Calculated properties

compound & symmetry & system & theory & result \\
\hline
Hf4ZrCo5 & P4/mmm & (110) facet, film 6.6 angstroms in thickness & GGA-PBEsol & average nearest-neighbor distance ⟨d_NN⟩ 2.609 Å; film thickness measured between the outermost atomic centers 4.561 Å; smallest interatomic separation 2.511 Å \\
Zr2MoCu & - & (110) film, ~7 Å thick, outermost Cu replaced by Au & GGA-PBEsol & average nearest-neighbor distance ⟨d_NN⟩ 2.786 Å; thickness excluding van der Waals radii 4.760 Å; substituent–host nearest-neighbor distance in the film 2.858 Å \\